formula & symmetry & case & functional & remark & result \\
\hline
Al(N(CH3)2) adsorbed on Mo(321) & - & - & rev-vdW-DF2 & - & shortest interfacial Al–Mo bond, adsorbate Al to surface Mo 2.62 angstrom; shortest interfacial N–Mo bond, adsorbate N to surface Mo 2.29 angstrom; adsorbate Al–N bond length 1.93 angstrom; longest C-N bond length in the adsorbate 1.48 angstrom \\
[Ni(C3H6NO3)(H2O)4]⁺ in aqueous solution & - & octahedral, triplet, ligand bound by 1 amine N and 1 carboxyl O, protonated at alcohol O; ligand, in any protonation state: L-serinate & ωB97M-V/SMD//B3LYP-D4 with 12 explicit outer waters & - & sum of IAO charges on the outer-shell water molecules 0.18 e \\
pristine Ru(0001) & - & reaction HfCl4 → HfCl3* + Cl* at a full inhibitor layer of butanal (bound by butanal → C4H7O* + ½ H2; 3.8 per nm²), less one molecule per cell,, 1.57 nm² cell, gas at 10 Pa & transition-state theory on rev-vdW-DF2//r2SCAN+rVV10 & not checked against measurements; from a constrained structure, not a true saddle; the inhibitors move aside, over an unknown barrier; the product can fall back, so it assumes a further step that takes 1 s; with estimated vibrations & log10(net TOF / s⁻¹) at 150 °C, without competing reactions 3.0; log10(net TOF / s⁻¹) at 250 °C, without competing reactions 2.6; log10(net TOF / s⁻¹) at 350 °C, without competing reactions 2.3 \\
monoclinic (P21/c) ZrO2 with Ba on 3.12% of the cation sites and compensating vacancies on 1.56% of the O sites & - & clamped to the polar phase's (001) plane at +1% biaxial strain, in its own lowest orientation, one quasi-random Zr31BaO63 cell & PBEsol & not checked against measurements & ΔE vs. polar Pca21 film -37.0 meV per formula unit \\
(NH2 + H)/Si(100)-(2×1) with one pair on every dimer and all pairs oriented alike along the row & - & band of the antisymmetric N-H stretch of weakly hydrogen-bonded NH2 bonded to Si (one mode per cell) at the reacting site after the step N-H* + MoO2Cl2 → N-MoO2Cl* + HCl, 1.2 nm² cell & PBEsol & not checked against measurements; the product may have lower forms; rough, from few k-points & in-plane infrared intensity I_x + I_y per cell 78 km/mol \\
S-for-Si substitution at the (011) twin boundary of C54-TiSi2 & - & 0.88 solute atoms per nm², with a the shortest axis and c the longest & PBEsol & not checked against measurements; the solute's site lies off the boundary plane & segregation energy relative to the equivalent site in bulk TiSi2 (negative if bound), most stable site 0.07 eV \\
gaseous BMe2(NH2) & - & - & PBE0-D3(BJ) & - & r(B-C) between the central atom and the ligand 1.577 angstrom; r(B-N) between the central atom and the ligand 1.399 angstrom; intrinsic atomic orbital partial charge on the central boron 0.37 e; net Bader charge on the B center 2.08 e \\
metal-ferroelectric-metal stack of (001)-oriented Pca2_1 Hf0.5Zr0.5O2 and Rh(001) electrodes at zero bias & - & 8 cation planes thick, ordered alloy, fcc Rh strained to fit the film, abrupt single-domain model, polarization counted from cubic fluorite & LDA on r2SCAN+rVV10 geometries & the same calculation in r2SCAN+rVV10 missed its lab check; the electrode is strained by up to 6.2%; an electrode reconstructed; includes any change in the interface's bonding & change in electron barrier height on polarisation reversal (pointing away from the electrode minus towards it) -0.37 eV \\
4-layer stack of GaS in AbbA BccB CaaC AbbA stacking & - & sites lettered from the bottom, anions in capitals & HSE06 on r2SCAN+rVV10 geometries & not checked against measurements & layer-resolved CBM weight (layer 1, numbered bottom to top) 14 %; layer-resolved CBM weight (layer 2, numbered bottom to top) 38 %; layer-resolved CBM weight (layer 3, numbered bottom to top) 36 %; layer-resolved CBM weight (layer 4, numbered bottom to top) 13 % \\
organosilicate glass (SiCOH) with one methyl group to three Si (modelled as Si30C10O55H30) & - & reaction Si-O + HCl → Si-Cl + H-O of one molecule with one Si-O bond, at one 1.62 Å bond picked for a low transition state, with the attacked Si bonded to 4 O, and the leaving O to 2 Si at an angle of 122° to the bond, with the molecule beside it, before it reacts & r2SCAN+rVV10 & the glass is a bond-switching model & Bader charge on the attacked Si atom 3.25 e; Bader charge of the leaving oxygen -1.62 e; net Bader charge on the reacting molecule's Cl -0.36 e; Bader charge of the transferred hydrogen 0.34 e \\
yttrium-doped wurtzite Zn0.67Mg0.33O (4.17% of the cation sites) with 2.08% compensating cation vacancies & - & stress-free, one quasi-random Zn29Mg16Y2O48 cell, lowest unconstrained path found for polarization reversal in 48 formula units & r2SCAN & not checked against measurements & polarization switching barrier 32.5 meV per formula unit \\
one Ar atom on free-standing monolayer 1H-WS2 with two S vacancies, one in each face and as close as they can be & - & - & r2SCAN+rVV10 & r2SCAN+rVV10 missed its lab check on the few such cases measured; bonds of the sheet break open; new bonds form within the sheet; an electronic state is unsure & permeation transition-state energy relative to the gas phase 7.79 eV; activation energy for permeation from the physisorbed state 7.94 eV \\
free-standing (112)-oriented anatase TiO2 film (I41/amd, 6 cation layers thick) & - & with 1 HF taken up on each face per 29 Å² cell & LDA on r2SCAN+rVV10 geometries & not checked against measurements & surface energy σ (mean of both faces, relative to the crystal and free HF at 0 K) 0.09 J m-2; ΔE per adsorbed HF with respect to the clean film (negative when adsorption is favored) -1.826 eV \\
SiO2/4H-SiC(1-100) stack & - & Si atom (bonded to 4 C at 1.84 to 1.91 Å; 1.8 Å from the defect's centre; 1.1 Å into the 4H-SiC from the interface) at a C dangling bond (backed by three Si) (charge 0; spin moment 1 μB; 1.4 Å into the 4H-SiC from the interface) in a stack & HSE06 & one small model of the interface & silicon partial atomic charge (IAO scheme, ground state) 1.06 e \\
α-quartz silica & P3221 & pair made of substitutional N on the O site and substitutional Ge on the Si site, charge 0, C1 symmetry, local vibrational mode: the only one, an asymmetric Si-N-Ge stretch, in a phonon gap & PBEsol at r2SCAN's lattice & its lab check passed, but had no case like this & ω_harm 955 1/cm \\
gas-phase dissociative ionization e⁻ + MgH(OiPr) → MgH + OiPr⁺ (rearranged) + 2 e⁻ & - & - & PBE0-D3(BJ)//ωB97X-D3(BJ) & not checked against measurements & 0 K thermochemical threshold energy 9.58 eV \\
reaction Pt(MeCp)(CH3)* → Pt(CH3)* + (MeCp)* on Pt(111) & - & - & harmonic transition-state theory on rev-vdW-DF2 & this method missed its lab check on barriers & log₁₀ of the forward rate constant k_f (s⁻¹) at 200 °C 8.3; log₁₀ of the forward rate constant k_f (s⁻¹) at 300 °C 9.2; log₁₀ of the forward rate constant k_f (s⁻¹) at 400 °C 9.9; log₁₀(k_−1/s⁻¹), reverse step, per site with θ = 1 for each reacting adsorbate, T = 300 °C 7.6 \\
unsupported (-111) nanosheet comprising 5 cationic layers of m-Hf0.5Zr0.5O2 (P21/c) & - & Hf and Zr in alternate planes, with 1 × (O replaced by 2 Cl) on each face per 44 Å² cell & r2SCAN+rVV10 & not checked against measurements & average metal–chlorine bond distance for Cl bonded to 2 cations on the side with the higher vacuum level 2.65 angstrom; average partial charge (Bader) of Cl with cation coordination number 2 at the higher-vacuum-level termination -0.68 e; average metal–oxygen bond distance for O bonded to 3 cations on the side with the higher vacuum level 2.11 angstrom; average partial charge (Bader) of O with cation coordination number 3 at the higher-vacuum-level termination -1.30 e; average metal–oxygen bond distance for O bonded to 4 cations on the side with the higher vacuum level 2.18 angstrom; average partial charge (Bader) of O with cation coordination number 4 at the higher-vacuum-level termination -1.34 e \\
a 6-atom Ir cluster on bare α-Al2O3(0001) & - & lowest flat-lying form & r2SCAN+rVV10 & the flat form isn't level & minimum Ir-Ir interatomic distance in the cluster 2.36 angstrom; closest contact with a surface O atom 2.08 angstrom; Bader charge transfer from the cluster to the support (positive when the cluster loses electrons) -0.65 e; total Hirshfeld spin moment of the cluster 3.8 Bohr magnetons; binding energy of the cluster to the surface, relative to the free cluster in the same frozen geometry (positive if bound) 8.19 eV \\
low-density amorphous structure of InGaZnO4 at 5.53 grams per cubic centimetre & - & Ga atom (with a share of the trapped electrons; neighbours O at 1.87, 1.91, 2.09 and 2.10 Å; nearest metal Zn at 2.50 Å; 1.81 Å from the defect) at an O vacancy (charge 0; the missing O was bonded to 1 Ga and 3 Zn; nearest metals Zn at 1.7 Å, Ga at 1.8 Å, Zn at 2.2 Å, Zn at 3.3 Å and Zn at 3.5 Å) & HSE06 ΔSCF on r2SCAN geometries & not checked against measurements; a learned potential made the glass & Ga 2p core-level binding energy shift relative to the Ga average in the defect-free film -0.78 eV \\
gas-phase dissociative ionization e⁻ + Ga(EtCp)Me → GaMe⁺ + EtCp + 2 e⁻ & - & - & B2GP-PLYP-D3(BJ)//ωB97X-D3(BJ) & not checked against measurements & 0 K thermochemical threshold energy 9.07 eV \\
a-SiCN:H with 39 at.% H (modeled as Si36N22C28H54) & - & reaction Si-C + CH3OH → Si-OCH3 + H-C of one molecule with one Si-C bond, at one 1.96 Å bond picked for a low transition state, with the attacked Si bonded to 1 N and 3 C, and the leaving C to 1 H and 3 Si at angles of 102°, 111° and 121° to the bond, before the molecule comes & r2SCAN+rVV10 & the glass is a bond-switching model & Bader charge on the attacked Si atom 2.80 e; Bader charge of the leaving carbon -2.02 e \\
cyclo[C(CH3)(SiH3)CHCHCHCH] adsorbed on Si-terminated PtSi(011) (axes b < a < c) & - & - & detailed balance with unit sticking on optB88-vdW//rev-vdW-DF2 & the same calculation in rev-vdW-DF2 missed its lab check on binding energies & log10 of the desorption rate constant in s⁻¹ at 200 °C 0.1; log10 of the desorption rate constant in s⁻¹ at 300 °C 3.3; log10 of the desorption rate constant in s⁻¹ at 400 °C 5.5 \\
In-Ga-Zn oxide (amorphous, 1:3:6 metal atomic ratio) & - & O atom (bonded to 1 In and 2 Zn; to 1 In and 3 Zn without the defect; 3.80 Å from the defect) at interstitial H (charge +1; as a hydroxyl; nearest metals Zn at 2.5 Å, In at 2.5 Å, Zn at 2.8 Å, In at 2.8 Å and Zn at 2.8 Å) & r2SCAN & such values missed their lab check; a learned potential made the glass & ¹⁷O quadrupolar coupling constant C_Q 4.63 MHz; η_Q 0.35 \\
monoclinic HfO2 & P21/c & interstitial O, charge +1, spin 1/2, about C1 symmetry, nucleus: Hf with 7 O at 2.04 to 2.29 Å, 3.58 Å from the atom with the most spin & HSE06 & the isotropic part lacks core polarization & ¹⁷⁷Hf isotropic hyperfine parameter a_iso -4.85 MHz; axial hyperfine constant b of hafnium-177 with A∥ = a + 2b -0.08 MHz \\
dissociation of gaseous MoOCl(NH2) into MoOCl and NH2 & - & - & r2SCAN-D4//ωB97X-D3(BJ) & not checked against measurements; a ground state's spin is unsure & D_0 3.62 eV \\
clean m-WO3(001) & - & ligand transfer O* + SF4 → O-SF3* + F*, which hands F to a top W atom (originally bonded to 5 O), 1.08 nm² cell & HSE06-D3(BJ)//r2SCAN+rVV10 & not checked against measurements; a higher saddle may lie on the way; a lower path may exist & activation energy from the adsorbed state 1.60 eV; saddle-point energy relative to the separated reactants 0.93 eV; backward reaction barrier 0.86 eV; max_(i<j) (E_j − E_i) along the reaction path 1.60 eV \\
gas-phase reaction In(Me-amd) + H2O → In(OH) + HMe-amd & - & Me-amd: N,N'-dimethylacetamidinato & CCSD(T)//PBE0-D3(BJ) & not checked against measurements; the saddle lies below the separated products; the reactants first form a complex; the barrier from the reactants' complex may be much higher & one-step barrier height in enthalpy at 298 K with respect to the free reactants -21.1 kJ mol⁻¹ \\
cubic scandia & Ia-3 & Cr in an interstitial position & HSE06 & a lower state may be missing; less sure for a partly filled d or f shell; the host's gap may be too narrow; this method missed its lab check & (3+/2+) level relative to the valence band maximum 3.33 eV; (3+/2+) level's depth below the conduction band minimum 2.38 eV; (2+/+) level relative to the valence band maximum 3.73 eV; (2+/+) level's depth below the conduction band minimum 1.98 eV; (+/0) level relative to the valence band maximum 5.06 eV; (+/0) level's depth below the conduction band minimum 0.65 eV \\
chlorine substituting for oxygen in amorphous In2O3 & - & at an O site originally bonded to In at 2.09 Å, In at 2.14 Å, In at 2.21 Å, In at 2.27 Å, Fermi level at the conduction band minimum, against ½Cl2 and ½O2 & HSE06 (relaxed in HSE06) & a learned potential made the glass; not checked against measurements; one site in one model; includes a lasting rearrangement of the glass & formation energy at charge -1 3.42 eV \\
pristine Cu(111) & - & one impact of a neutral 25 eV Cl atom, incident along the normal, on a line that passes 0.71 Å from Cu at the top and 1.90 Å from Cu at the top, slab at 0 K, depths below the host's highest atom, negative above it & r2SCAN molecular dynamics & one trajectory, not a mean & ΔPE at 0.7 fs -1.76 eV; ΔPE at 5.9 fs -2.72 eV; ΔPE at 11 fs -3.17 eV; ΔPE at 16.3 fs 3.83 eV; ΔPE at 19.1 fs 10.86 eV; ΔPE at 25.6 fs 1.72 eV \\
scandium–thallium neutral-atom pair in isolation & - & lowest electronic state found, relative to the separate atoms & scalar-relativistic MP2 & not checked against measurements; lacks spin-orbit coupling, which matters here & V(r = 1.8 Å) 8.462 eV; V(r = 2.2 Å) 1.479 eV; V(r = 2.4 Å) 0.264 eV; V(r = 2.6 Å) -0.243 eV \\